DFT results

ZnS (space group P42/mnm) by r2SCAN+rVV10 => mass per unit volume 3.98 g/cm³, cohesive energy (E_coh) 3.29 eV/atom; vs experiment: ZnS (phase not stated): cohesive energy = 147 kcal/mol (four-coordinate structure); ZnS (wurtzite, P63mc): density = 4.088 g/cm³
Sr₃Sn₄Se₇ (space group #1) by r2SCAN+rVV10 => mass per unit volume 5.28 g/cm³, energy relative to competing phases 38 meV atom⁻¹, cohesive energy (E_coh) 4.02 eV/atom
Y₅Ni₂Sn (space group #140) by DFT (r2SCAN) => mass per unit volume 5.73 g/cm³, energy relative to competing phases 34 meV atom⁻¹, cohesive energy (E_coh) 4.60 eV/atom, electronic density of states at the Fermi level N(EF) 0.97 per eV per atom
K₂Na₃La₃O₇ (space group #156) by DFT (r2SCAN) => mass per unit volume 4.19 g/cm³, energy relative to competing phases 79 meV atom⁻¹, cohesive energy (E_coh) 4.93 eV/atom
Cs₃C₈ (space group #166) by DFT (r2SCAN) => mass per unit volume 2.45 g/cm³, energy relative to competing phases 14 meV atom⁻¹, cohesive energy (E_coh) 5.78 eV/atom, electronic density of states at the Fermi level N(EF) 0.43 per eV per atom
V₂Co₂B₆H (space group #38) by DFT (r2SCAN) => mass per unit volume 5.99 g/cm³, cohesive energy (E_coh) 5.72 eV/atom, electronic density of states at the Fermi level N(EF) 0.352 per eV per atom
RbBiRh2O6 (space group R-3) by DFT (r2SCAN) => mass per unit volume 5.65 g/cm³, cohesive energy (E_coh) 4.29 eV/atom
TmIr₂P₂ (space group #129) by DFT (r2SCAN) => mass per unit volume 12.94 g/cm³, energy relative to competing phases 29 meV atom⁻¹, electronic density of states at the Fermi level N(EF) 0.30 per eV per atom